{"compound": "CoNbTe2", "space_group": "Cmce", "method": "r2SCAN+rVV10", "formation enthalpy [eV atom⁻¹]": -0.37}